{"compound": "HfZrO₄", "space_group": "Pc", "system": "chromium substituting for hafnium, spin-polarized, total moment 3 μB at charge state -1 and 4 μB at charge state -2", "method": "DD-r2SCAN", "mass-weighted displacement ΔQ between the charge states (-1/-2) [amu^½ Å]": 2.59, "largest displacement of an atom between the charge states (-1/-2) [Å]": 0.31}
{"compound": "wurtzite ZnO", "system": "palladium substituting for zinc, defect charge +1, spin moment 3 μ_B, concentration 1·10²⁰ cm⁻³, neglecting scattering by free electrons and holes", "method": "PBEsol (partly with r2SCAN force constants) + T-matrix and Boltzmann transport", "remark": "the same calculation in r2SCAN missed its lab check on dopants that give free carriers; leaves out scattering by the defect's spin or reorientation", "mean phonon-defect scattering rate from the mass change alone (1.5 THz) [ns⁻¹]": 0.56, "mean phonon-defect scattering rate from the mass change alone (2 THz) [ns⁻¹]": 2.9, "mean phonon-defect scattering rate from the mass change alone (3 THz) [ns⁻¹]": 16, "mean phonon-defect scattering rate from the mass change alone (4 THz) [ns⁻¹]": 11}
{"compound": "fourth transition state in the aqueous cleavage of the Si-O bond of SiF3-OZr(OH)3 (a cluster model of a silicate of Zr) by F⁻", "system": "3 further explicit waters, etchant at 1 mol/L, associative path; at this point: Si-O breaks", "method": "B3LYP-D4/C-PCM", "Si-O distance (bond to the leaving group) [Å]": 2.922, "magnitude of the imaginary frequency [cm-1]": 94}
{"compound": "a-Ga-Zn-O (cation ratio Ga:Zn = 5:1)", "system": "O atom (bonded to 3 Ga; 2.72 Å from the defect) at an O vacancy holding one H (charge -1; as H on metal; the missing O was bonded to 3 Ga; nearest metals Ga at 1.6 Å, Ga at 1.7 Å, Ga at 2.1 Å, Ga at 3.2 Å and Ga at 3.6 Å)", "method": "HSE06 on r2SCAN geometries", "remark": "such values missed their lab check; a learned potential made the glass; metals trap two of the electrons", "quadrupole coupling C_Q of ¹⁷O [MHz]": 5.14}
{"compound": "a CuInP2S6-type monolayer of CuGaP2S6", "system": "relaxed from a polar start, dipole pointing up", "method": "PBEsol in Quantum ESPRESSO on VASP's geometries", "remark": "not checked against measurements; another form is lower than the polar one", "out-of-plane 2D polarization (positive upward) [pC/m]": 3.85}
{"compound": "MoN", "space_group": "Pnma", "system": "zinc substituting for molybdenum, chemical potentials bounded by the elemental phases or spontaneous vacancy formation, competing compounds not considered", "method": "optB86b-vdW on r2SCAN geometries", "remark": "not checked against measurements; the perfect host can distort, which makes this less sure", "solution energy (Mo-rich, Zn from bulk Zn) [eV]": 1.54, "solution energy (N-rich, Zn from bulk Zn) [eV]": 0.47}
{"compound": "(101) surface of α-cristobalite SiO₂ with 4.9 Q³ silanols/nm²", "system": "band of the rock of CH3 bonded to N (mixed with the antisymmetric N-C stretch of CH3 bonded to N; the 2nd highest in wavenumber of 3 such; 8 modes per cell) at the reacting site after the step O-H* + Mo(NMe2)4 → O-Mo(NMe2)3* + HNMe2, cell covering 1.6 square nanometres", "method": "r2SCAN+rVV10", "remark": "not checked against measurements; the product may have lower forms", "infrared intensity (per cell, field normal to the surface) [km/mol]": 47}
{"compound": "amorphous In-Ga-Zn-O (In:Ga:Zn = 1:4:1)", "system": "O atom (neighbours Zn at 1.89 Å (which has 4 O), In at 2.01 Å (5 O), In at 2.12 Å (6 O)), quenched sample no. 5, free of defects, convolved with a 1 eV broadening function, energies calibrated on the observed peak of ZnO", "method": "LAK with a full core hole on r2SCAN geometries", "remark": "such values missed their lab check; a learned potential made the glass", "onset of the O K-edge absorption (where the cross-section reaches 0.25 Mb) [eV]": 531.34, "centroid of the O K-edge absorption (over 528 to 548 eV) [eV]": 538.40, "peak energy of the O K-edge absorption (1st of 4 peaks) [eV]": 533.4, "peak energy of the O K-edge absorption (2nd of 4 peaks) [eV]": 537.0, "peak energy of the O K-edge absorption (3rd of 4 peaks) [eV]": 541.4, "peak energy of the O K-edge absorption (4th of 4 peaks) [eV]": 547.0}
{"compound": "interstitial oxygen near the interface between amorphous HfO₂ and the underlying amorphous InGa₃Zn₂O₈", "system": "0.2 Å from interface 1 inside amorphous InGa₃Zn₂O₈, coordinated by 1 Hf + 1 O + 1 Zn in the 0 charge state and by 1 Hf + 1 In + 1 Zn in the -2 state", "method": "HISS", "remark": "one site in one model; includes a wider rearrangement of the stack; the defect moves or rebonds away from this site; not converged with the cell's size; its depth differs with its charge; the same calculation in HSE06 missed its lab check", "effective correlation energy U (charge -1) [eV]": -0.13}
{"compound": "porous OSG (SiCOH) with CH3/Si = 2/3 (Si₂₇C₁₈O₄₅H₅₄ cell)", "system": "reaction Si-O + H2S → Si-SH + H-O of one molecule with one Si-O bond, min. found across such bonds", "method": "PBE0-D3(BJ) on r2SCAN+rVV10 geometries", "remark": "barely checked against measurements; the glass is a bond-switching model; probably about 0.2 eV too low, to judge by coupled cluster on molecules", "transition-state energy (relative to the free gas and the empty glass) [eV]": 1.40}
{"compound": "the gas-phase dissociative ionization e⁻ + Cr(CO)5(PH3) → Cr(CO)4(PH3) + CO⁺ + 2 e⁻", "method": "r2SCAN-D4//ωB97X-D3(BJ)", "remark": "not checked against measurements", "thermochemical threshold energy at 0 K [eV]": 15.79}
{"compound": "bare, distorted (100) surface of cubic TaN", "system": "surface Ta atom (bonded to 5 N, and to O of the adsorbate; 0.6 Å below the adsorbate-free surface's top heavy atom; one of 2 alike) beside intact adsorbed CF3COOH, surface coverage 0.65 nm⁻²", "method": "r2SCAN on r2SCAN+rVV10 geometries", "remark": "the thin slab distorts; the surface is metastable, as it has a lower form", "Bader charge of Ta (ground state) [e]": 1.95, "Bader charge of Ta (with the core hole, counting its charge) [e]": 1.45}